crystal	symmetry	system	method	remark	result
CdGeAsP	Cc	mobile holes (h⁺)	HSE06 with spin–orbit coupling	-	Seebeck coefficient at 600 K (doping 1e+18 per cm³) 512 μV/K; Seebeck coefficient at 600 K (doping 1e+19 per cm³) 324 μV/K; Seebeck coefficient at 600 K (doping 1e+20 per cm³) 178 μV/K; Seebeck coefficient at 600 K (doping 1e+21 per cm³) 81 μV/K
cubic Zr3N4	-	mobile holes (h⁺)	r²SCAN with spin–orbit coupling	The undoped crystal's own electrons and holes change the coefficient by 10 μV/K or more up to 10¹⁸ per cm³ at 900 K, and the second set's often at heavier doping and lower temperature too. Those values hang on the gap, and on giving electrons and holes the same relaxation time. r2SCAN usually makes a gap too narrow. HSE06 gives these bands a gap of 1.53 eV	Seebeck coefficient at 600 K (doping 1e+18 per cm³) 643 μV/K; Seebeck coefficient at 600 K (doping 1e+19 per cm³) 446 μV/K; Seebeck coefficient at 600 K (doping 1e+20 per cm³) 256 μV/K; Seebeck coefficient at 600 K (doping 1e+21 per cm³) 99 μV/K
CuInHfS4	Imma	holes	r²SCAN with spin–orbit coupling	The undoped crystal's own electrons and holes change the coefficient by 10 μV/K or more up to 10¹⁸ per cm³ at 600 K and up to 10¹⁹ at 900 K, and the second set's often at heavier doping and lower temperature too. Those values, of which some even have their sign reversed, hang on the gap, and on giving electrons and holes the same relaxation time. r2SCAN usually makes a gap too narrow. HSE06 gives these bands a gap of 1.29 eV	Seebeck coefficient at 600 K (doping 1e+18 per cm³) 438 μV/K; Seebeck coefficient at 600 K (doping 1e+19 per cm³) 509 μV/K; Seebeck coefficient at 600 K (doping 1e+20 per cm³) 320 μV/K; Seebeck coefficient at 600 K (doping 1e+21 per cm³) 146 μV/K
Ag2CdGeO4	I-4	mobile holes (h⁺)	HSE06 with spin–orbit coupling	-	Seebeck coefficient at 600 K (doping 1e+18 per cm³) 621 μV/K; Seebeck coefficient at 600 K (doping 1e+19 per cm³) 425 μV/K; Seebeck coefficient at 600 K (doping 1e+20 per cm³) 233 μV/K; Seebeck coefficient at 600 K (doping 1e+21 per cm³) 84 μV/K
Y5ScN6	C2/m	electrons	r²SCAN with spin–orbit coupling	The undoped crystal's own electrons and holes change the coefficient by 10 μV/K or more up to 10¹⁸ per cm³ at 600 K and up to 10¹⁹ at 900 K, and the second set's often at heavier doping and lower temperature too. Those values hang on the gap, and on giving electrons and holes the same relaxation time. r2SCAN usually makes a gap too narrow. HSE06 gives these bands a gap of 1.05 eV	Seebeck coefficient at 600 K (doping 1e+18 per cm³) -470 μV/K; Seebeck coefficient at 600 K (doping 1e+19 per cm³) -334 μV/K; Seebeck coefficient at 600 K (doping 1e+20 per cm³) -154 μV/K; Seebeck coefficient at 600 K (doping 1e+21 per cm³) -43 μV/K
orthorhombic OsB2	Pmmn	electron transport	r²SCAN with spin–orbit coupling	The undoped crystal's own electrons and holes change the coefficient by 10 μV/K or more up to 10²¹ per cm³ at 300 K, up to 10²¹ at 600 K and up to 10²¹ at 900 K, and the second set's often at heavier doping and lower temperature too. Those values hang on the overlap, and on giving electrons and holes the same relaxation time. r2SCAN can close a real gap. HSE06 gives these bands no gap	Seebeck coefficient at 600 K (doping 1e+18 per cm³) -4 μV/K; Seebeck coefficient at 600 K (doping 1e+19 per cm³) -4 μV/K; Seebeck coefficient at 600 K (doping 1e+20 per cm³) -4 μV/K; Seebeck coefficient at 600 K (doping 1e+21 per cm³) -5 μV/K
BaCaSi	P4/nmm	holes	r²SCAN with spin–orbit coupling	The undoped crystal's own electrons and holes change the coefficient by 10 μV/K or more up to 10¹⁸ per cm³ at 300 K, up to 10²⁰ at 600 K and up to 10²⁰ at 900 K, and the second set's often at heavier doping and lower temperature too. Those values, of which some even have their sign reversed, hang on the gap, and on giving electrons and holes the same relaxation time. r2SCAN usually makes a gap too narrow. HSE06 gives these bands a gap of 0.44 eV	Seebeck coefficient at 600 K (doping 1e+18 per cm³) -128 μV/K; Seebeck coefficient at 600 K (doping 1e+19 per cm³) 60 μV/K; Seebeck coefficient at 600 K (doping 1e+20 per cm³) 258 μV/K; Seebeck coefficient at 600 K (doping 1e+21 per cm³) 118 μV/K
Ruddlesden-Popper Ba3Zr2S7	I4/mmm	mobile holes (h⁺)	r²SCAN with spin–orbit coupling	The undoped crystal's own electrons and holes change the coefficient by 10 μV/K or more up to 10¹⁸ per cm³ at 600 K and up to 10¹⁹ at 900 K, and the second set's often at heavier doping and lower temperature too. Those values, of which some even have their sign reversed, hang on the gap, and on giving electrons and holes the same relaxation time. r2SCAN usually makes a gap too narrow. HSE06 gives these bands a gap of 1.24 eV	Seebeck coefficient at 600 K (doping 1e+18 per cm³) 676 μV/K; Seebeck coefficient at 600 K (doping 1e+19 per cm³) 505 μV/K; Seebeck coefficient at 600 K (doping 1e+20 per cm³) 313 μV/K; Seebeck coefficient at 600 K (doping 1e+21 per cm³) 156 μV/K
6H-RbMgH3	-	electron transport	r²SCAN with spin–orbit coupling	-	Seebeck coefficient at 600 K (doping 1e+18 per cm³) -468 μV/K; Seebeck coefficient at 600 K (doping 1e+19 per cm³) -273 μV/K; Seebeck coefficient at 600 K (doping 1e+20 per cm³) -105 μV/K
CaGa2S4	Cccm	mobile holes (h⁺)	HSE06 with spin–orbit coupling	-	Seebeck coefficient at 600 K (doping 1e+18 per cm³) 684 μV/K; Seebeck coefficient at 600 K (doping 1e+19 per cm³) 486 μV/K; Seebeck coefficient at 600 K (doping 1e+20 per cm³) 290 μV/K; Seebeck coefficient at 600 K (doping 1e+21 per cm³) 112 μV/K
C11H16N2O6Zn	P1	mobile holes (h⁺)	r²SCAN with spin–orbit coupling	The holes are so heavy that they may hop rather than move in bands, which the calculation assumes	Seebeck coefficient at 600 K (doping 1e+18 per cm³) 750 μV/K; Seebeck coefficient at 600 K (doping 1e+19 per cm³) 552 μV/K; Seebeck coefficient at 600 K (doping 1e+20 per cm³) 353 μV/K; Seebeck coefficient at 600 K (doping 1e+21 per cm³) 149 μV/K
AgZrF5	Immm	electron transport	HSE06 with spin–orbit coupling	-	Seebeck coefficient at 600 K (doping 1e+18 per cm³) -557 μV/K; Seebeck coefficient at 600 K (doping 1e+19 per cm³) -361 μV/K; Seebeck coefficient at 600 K (doping 1e+20 per cm³) -190 μV/K; Seebeck coefficient at 600 K (doping 1e+21 per cm³) -126 μV/K